Calculated properties

r2SCAN meta-GGA predicts that a Ga atom (with a share of the trapped electrons; neighbours O at 1.89, 1.91 and 2.03 Å; nearest metal Ga at 2.44 Å; 2.77 Å from the defect) at interstitial H (charge -1; as a hydroxyl; nearest metals Ga at 2.2 Å, In at 2.6 Å, Ga at 2.8 Å, Ga at 2.8 Å and Ga at 3.1 Å) in a-In-Ga-O (cation ratio In:Ga = 1:5) (remark: not checked against measurements; a learned potential made the glass; metals trap two of the electrons, and in HSE06 such forms are almost never as stable as charge +1; includes a lasting rearrangement of the glass; without the cell's charged background, about 0.2 eV higher per unit of positive charge; with the core hole its sign may differ) has an initial-state Ga 1s core-level binding energy shift relative to the Ga average in the defect-free film of -0.02 eV and a defect-induced initial-state shift in the Ga 1s binding energy of the same atom of -0.17 eV.
r2SCAN meta-GGA gives a Ga atom (bonded to 4 O; 3.28 Å from the defect) at an O vacancy holding one H (charge -1; as H on metal; the missing O was bonded to 1 In, 1 Ga and 1 Zn; nearest metals Ga at 1.5 Å, Zn at 1.7 Å, In at 2.3 Å, Zn at 3.0 Å and Zn at 3.3 Å) in a-InGaZnO₄ at a low density of 5.24 g/cm³ (remark: not checked against measurements; a learned potential made the glass; it may ionize in a larger cell; metals trap two of the electrons, and in HSE06 such forms are almost never as stable as charge +1; without the cell's charged background, about 0.2 eV higher per unit of positive charge; with the core hole its sign may differ) an initial-state Ga 1s core-level binding energy shift relative to the Ga average in the defect-free film of -0.37 eV and a defect-induced initial-state shift in the Ga 1s binding energy of the same atom of -0.08 eV.
r2SCAN meta-GGA gives a Ga atom (bonded to 4 O; 3.51 Å from the defect) at an O vacancy holding one H (charge +1; as H on metal; the missing O was bonded to 3 Ga; nearest metals Ga at 1.6 Å, Ga at 2.7 Å, Ga at 3.2 Å, Ga at 3.4 Å and Zn at 3.4 Å) in a-Ga-Zn-O (cation ratio Ga:Zn = 2:1) (remark: not checked against measurements; a learned potential made the glass; without the cell's charged background, about 0.2 eV higher per unit of positive charge; with the core hole its sign may differ) an initial-state Ga 1s core-level binding energy shift relative to the Ga average in the defect-free film of 0.01 eV and a defect-induced initial-state shift in the Ga 1s binding energy of the same atom of 0.07 eV.
r2SCAN meta-GGA gives a Ga atom (bonded to 6 O; 3.55 Å from the defect) at interstitial H (charge +1; as a hydroxyl; nearest metals Ga at 2.5 Å, Ga at 2.6 Å, Ga at 3.1 Å, Ga at 3.4 Å and Ga at 3.5 Å) in amorphous Ga-Zn oxide (Ga:Zn = 5:1) (remark: not checked against measurements; a learned potential made the glass; without the cell's charged background, about 0.2 eV higher per unit of positive charge; with the core hole its sign may differ) an initial-state Ga 1s core-level binding energy shift relative to the Ga average in the defect-free film of 0.07 eV and a defect-induced initial-state shift in the Ga 1s binding energy of the same atom of 0.03 eV.
r2SCAN meta-GGA predicts that a Ga atom (bonded to 5 O; 1.99 Å from the defect) at an O vacancy with one H 3.4 Å away (charge +1; as H on metal; the missing O was bonded to 1 In and 3 Ga; the metals nearest to the vacant site are Ga at 1.8 Å, Ga at 2.0 Å, Ga at 2.2 Å, In at 2.7 Å and Ga at 3.3 Å) in a-In-Ga-O (cation ratio In:Ga = 1:2) (remark: not checked against measurements; a learned potential made the glass; without the cell's charged background, about 0.2 eV higher per unit of positive charge; with the core hole its sign may differ) has an initial-state Ga 1s core-level binding energy shift relative to the Ga average in the defect-free film of -0.13 eV and a defect-induced initial-state shift in the Ga 1s binding energy of the same atom of 0.47 eV.
r2SCAN meta-GGA gives a Ga atom (bonded to 4 O; 3.71 Å from the defect) at an O vacancy (charge 0; the missing O was bonded to 2 Ga and 1 Zn; nearest metals Ga at 1.5 Å, Ga at 1.6 Å, Zn at 1.9 Å, Ga at 3.5 Å and Zn at 3.5 Å) in amorphous In-Ga-Zn-O (In:Ga:Zn = 1:3:2) (remark: not checked against measurements; a learned potential made the glass; with the core hole its sign may differ) an initial-state Ga 1s core-level binding energy shift relative to the Ga average in the defect-free film of 0.20 eV and a defect-induced initial-state shift in the Ga 1s binding energy of the same atom of -0.02 eV.
r2SCAN meta-GGA gives a Ga atom (bonded to 4 O; 3.05 Å from the defect) at an O vacancy (charge 0; the missing O was bonded to 1 Ga and 3 Zn; nearest metals Zn at 1.5 Å, Ga at 2.2 Å, Zn at 2.4 Å, Zn at 2.6 Å and Ga at 3.1 Å) in amorphous In-Ga-Zn-O (In:Ga:Zn = 1:3:6) (remark: not checked against measurements; a learned potential made the glass; it may ionize in a larger cell; with the core hole its sign may differ) an initial-state Ga 1s core-level binding energy shift relative to the Ga average in the defect-free film of 0.30 eV and a defect-induced initial-state shift in the Ga 1s binding energy of the same atom of -0.12 eV.
r2SCAN meta-GGA gives a Ga atom (bonded to 4 O; 3.97 Å from the defect) at an O vacancy (charge +2; the missing O was bonded to 1 Ga and 3 Zn; nearest metals Zn at 2.2 Å, Zn at 2.3 Å, Zn at 2.3 Å, Ga at 2.7 Å and Zn at 3.2 Å) in amorphous In-Ga-Zn-O (In:Ga:Zn = 1:1:2) (remark: not checked against measurements; a learned potential made the glass; without the cell's charged background, about 0.2 eV higher per unit of positive charge; with the core hole its sign may differ) an initial-state Ga 1s core-level binding energy shift relative to the Ga average in the defect-free film of 0.23 eV and a defect-induced initial-state shift in the Ga 1s binding energy of the same atom of 0.41 eV.
r2SCAN meta-GGA gives a Ga atom (bonded to 4 O; 3.58 Å from the defect) at an O vacancy holding one H (charge +1; as H on metal; the missing O was bonded to 2 In and 1 Zn; nearest metals In at 2.0 Å, Zn at 2.1 Å, In at 2.1 Å, Zn at 2.9 Å and Ga at 3.6 Å) in amorphous In-Ga-Zn-O (In:Ga:Zn = 2:1:2) (remark: not checked against measurements; a learned potential made the glass; without the cell's charged background, about 0.2 eV higher per unit of positive charge; with the core hole its sign may differ) an initial-state Ga 1s core-level binding energy shift relative to the Ga average in the defect-free film of 0.29 eV and a defect-induced initial-state shift in the Ga 1s binding energy of the same atom of 0.10 eV.
r2SCAN meta-GGA gives a Ga atom (bonded to 4 O; to 5 O without the defect; 2.15 Å from the defect) at an O vacancy (charge 0; the missing O was bonded to 1 In and 2 Ga; nearest metals Ga at 1.5 Å, In at 1.9 Å, Ga at 2.2 Å, Ga at 3.4 Å and Ga at 3.5 Å) in amorphous In-Ga-Zn oxide (In:Ga:Zn = 3:2:1) (remark: not checked against measurements; a learned potential made the glass; with the core hole its sign may differ) an initial-state Ga 1s core-level binding energy shift relative to the Ga average in the defect-free film of 0.04 eV and a defect-induced initial-state shift in the Ga 1s binding energy of the same atom of 0.35 eV.
r2SCAN meta-GGA predicts that a Ga atom (bonded to 4 O; 2.92 Å from the defect) at interstitial H (charge -1; as H on metal; nearest metals Zn at 1.6 Å, Zn at 1.7 Å, Zn at 2.3 Å, Zn at 2.5 Å and Ga at 2.9 Å) in a-Ga-Zn-O (cation ratio Ga:Zn = 1:2) (remark: not checked against measurements; a learned potential made the glass; usually not the lowest form at this charge; without the cell's charged background, about 0.2 eV higher per unit of positive charge; with the core hole its sign may differ) has an initial-state Ga 1s core-level binding energy shift relative to the Ga average in the defect-free film of -0.48 eV and a defect-induced initial-state shift in the Ga 1s binding energy of the same atom of -0.15 eV.
r2SCAN meta-GGA predicts that a Ga atom (bonded to 4 O; 3.47 Å from the defect) at an O vacancy (charge 0; the missing O was bonded to 3 Ga; nearest metals Ga at 1.4 Å, Ga at 1.7 Å, Ga at 2.4 Å, Ga at 3.5 Å and In at 3.6 Å) in amorphous In-Ga-Zn-O (In:Ga:Zn = 1:4:1) (remark: not checked against measurements; a learned potential made the glass; with the core hole its sign may differ) has an initial-state Ga 1s core-level binding energy shift relative to the Ga average in the defect-free film of 0.01 eV and a defect-induced initial-state shift in the Ga 1s binding energy of the same atom of 0.15 eV.
r2SCAN meta-GGA predicts that a Ga atom (bonded to 4 O; 2.96 Å from the defect) at an O vacancy holding two H (charge 0; as two H on metals; the missing O was bonded to 2 In and 2 Ga; nearest metals Ga at 2.0 Å, Ga at 2.0 Å, In at 2.6 Å, In at 2.6 Å and Ga at 3.5 Å) in a-In-Ga-O (cation ratio In:Ga = 2:1) (remark: not checked against measurements; a learned potential made the glass; with the core hole its sign may differ) has an initial-state Ga 1s core-level binding energy shift relative to the Ga average in the defect-free film of -0.26 eV and a defect-induced initial-state shift in the Ga 1s binding energy of the same atom of -0.16 eV.
r2SCAN meta-GGA gives a Ga atom (bonded to 4 O; 2.40 Å from the defect) at interstitial H (charge -1; as a hydroxyl; nearest metals Zn at 2.3 Å, Zn at 2.3 Å, Ga at 2.4 Å, Zn at 2.4 Å and Zn at 2.6 Å) in a-Ga-Zn-O (cation ratio Ga:Zn = 1:5) (remark: not checked against measurements; a learned potential made the glass; it may ionize in a larger cell; metals trap two of the electrons, and in HSE06 such forms are almost never as stable as charge +1; without the cell's charged background, about 0.2 eV higher per unit of positive charge; with the core hole its sign may differ) an initial-state Ga 1s core-level binding energy shift relative to the Ga average in the defect-free film of 0.12 eV and a defect-induced initial-state shift in the Ga 1s binding energy of the same atom of 0.04 eV.
r2SCAN meta-GGA predicts that a Ga atom (bonded to 4 O; 2.91 Å from the defect) at interstitial H (charge +1; as a hydroxyl; nearest metals In at 2.6 Å, Ga at 2.7 Å, In at 2.7 Å, In at 2.8 Å and In at 2.8 Å) in amorphous In-Ga-Zn-O (In:Ga:Zn = 3:1:1) (remark: not checked against measurements; a learned potential made the glass; without the cell's charged background, about 0.2 eV higher per unit of positive charge; with the core hole its sign may differ) has an initial-state Ga 1s core-level binding energy shift relative to the Ga average in the defect-free film of -0.24 eV and a defect-induced initial-state shift in the Ga 1s binding energy of the same atom of 0.06 eV.
r2SCAN meta-GGA gives a Ga atom (bonded to 4 O; 3.50 Å from the defect) at an O vacancy holding one H (charge +1; as H on metal; the missing O was bonded to 1 In and 2 Ga; nearest metals Ga at 1.6 Å, In at 2.5 Å, Ga at 2.8 Å, Ga at 2.8 Å and In at 3.2 Å) in amorphous In-Ga-Zn-O (In:Ga:Zn = 2:3:1) (remark: not checked against measurements; a learned potential made the glass; includes a lasting rearrangement of the glass; without the cell's charged background, about 0.2 eV higher per unit of positive charge; with the core hole its sign may differ) an initial-state Ga 1s core-level binding energy shift relative to the Ga average in the defect-free film of 0.21 eV and a defect-induced initial-state shift in the Ga 1s binding energy of the same atom of 0.18 eV.
r2SCAN meta-GGA predicts that a Ga atom (with a share of the trapped electrons; neighbours O at 1.85, 1.86 and 2.13 Å; nearest metal Ga at 2.41 Å; 2.76 Å from the defect) at interstitial H (charge -1; as a hydroxyl; nearest metals Zn at 2.2 Å, Zn at 2.5 Å, Ga at 2.7 Å, Ga at 2.8 Å and Ga at 3.0 Å) in a-Ga-Zn-O (cation ratio Ga:Zn = 1:1) (remark: not checked against measurements; a learned potential made the glass; metals trap two of the electrons; without the cell's charged background, about 0.2 eV higher per unit of positive charge; with the core hole its sign may differ) has an initial-state Ga 1s core-level binding energy shift relative to the Ga average in the defect-free film of -0.26 eV and a defect-induced initial-state shift in the Ga 1s binding energy of the same atom of -0.18 eV.
r2SCAN meta-GGA gives a Ga atom (bonded to 5 O; 3.27 Å from the defect) at interstitial H (charge -1; as H on metal; nearest metals Ga at 1.5 Å, Ga at 2.4 Å, Ga at 3.1 Å, Ga at 3.2 Å and Ga at 3.3 Å) in am-Ga₂O₃ (remark: not checked against measurements; a learned potential made the glass; usually not the lowest form at this charge; without the cell's charged background, about 0.2 eV higher per unit of positive charge; with the core hole its sign may differ) an initial-state Ga 1s core-level binding energy shift relative to the Ga average in the defect-free film of -0.14 eV and a defect-induced initial-state shift in the Ga 1s binding energy of the same atom of -0.24 eV.
r2SCAN meta-GGA gives a Ga atom (bonded to 4 O; 3.60 Å from the defect) at an O vacancy holding one H (charge +1; as H on metal; the missing O was bonded to 1 In and 2 Ga; nearest metals Ga at 1.6 Å, Ga at 2.8 Å, In at 2.8 Å, In at 2.9 Å and Zn at 3.2 Å) in amorphous In-Ga-Zn oxide (In:Ga:Zn = 1:2:1) (remark: not checked against measurements; a learned potential made the glass; without the cell's charged background, about 0.2 eV higher per unit of positive charge; with the core hole its sign may differ) an initial-state Ga 1s core-level binding energy shift relative to the Ga average in the defect-free film of 0.00 eV and a defect-induced initial-state shift in the Ga 1s binding energy of the same atom of -0.05 eV.
r2SCAN meta-GGA predicts that a Ga atom (bonded to 4 O; 3.61 Å from the defect) at an O vacancy with one H 3.4 Å away (charge -1; as H on metal; the missing O was bonded to 3 In and 1 Ga; the metals nearest to the vacant site are In at 1.5 Å, In at 2.0 Å, Ga at 2.2 Å, In at 3.3 Å and Ga at 3.6 Å) in a-In-Ga-O (cation ratio In:Ga = 1:1) (remark: not checked against measurements; a learned potential made the glass; metals trap two of the electrons, and in HSE06 such forms are almost never as stable as charge +1; without the cell's charged background, about 0.2 eV higher per unit of positive charge; with the core hole its sign may differ) has an initial-state Ga 1s core-level binding energy shift relative to the Ga average in the defect-free film of 0.10 eV and a defect-induced initial-state shift in the Ga 1s binding energy of the same atom of 0.09 eV.